## Ni3Lu2B6(0 1 0) slab (Cmmm, no. 65), top layer Lu, then Lu and, on the other side, top layer 2 B, then Ni3B2
r²SCAN results
mean surface energy γ: 2.81 J m⁻²
tensile surface stress averaged over both faces and all in-plane directions: -1.9 N/m

## GaTa2C MAX phase(0001) slab (P6_3/mmc, no. 194), top layer Ga, then Ta and, on the other side, top layer Ta, then C
r²SCAN results
mean surface energy γ: 2.48 J m⁻²
tensile surface stress averaged over both faces and all in-plane directions: 1.5 N/m